When the In_Be defect in bromellite (beryllium oxide) (+1 charge state, excluding phonon scattering by free carriers, isotropic average) is calculated with HSE06 (partly with r2SCAN force constants) + T-matrix and Boltzmann transport (remark: the same calculation in r2SCAN missed its lab check on dopants that give free carriers; the defect's scattering is probably a little low; from a small supercell, whose images affect the defect strongly), the defect concentration for a 10% reduction in lattice thermal conductivity at 300 K is 4.7e+18 cm⁻³ and the defect concentration for a 50% reduction in lattice thermal conductivity at 300 K is 6.5e+19 cm⁻³.
When a cluster of 6 rhodium atoms on a silanized, (101)-oriented α-cristobalite SiO2 substrate with 2.4 trimethylsilyloxy and 2.4 OH groups per square nanometre (lowest-energy geometry found, no chemical reaction with the support) is calculated with rev-vdW-DF2 (remark: the same calculation in r2SCAN+rVV10 missed its lab check; may include a change of the surface itself; an atom lies within the surface), the E_form per atom (vs. bulk metal) is 2.56 eV and the binding energy per atom relative to free atoms (positive = bound) is 3.55 eV.